Task: estimate the PBE result for the orthorhombic NbWMo (010) surface (Fmm2, orthorhombic) (11.4 Å thick film).
Answer: surface energy γ 2.8 J/m2

Task: estimate the SCAN result for Bi_Sn (site 2 of 2) in orthorhombic SnO₂ (Cmmm, orthorhombic) (+1% biaxial strain in the (110) plane, 1/8 doping) (remark: doubtful: it includes the strain energy of another functional's geometry).
Answer: substitutional energy 3.4 eV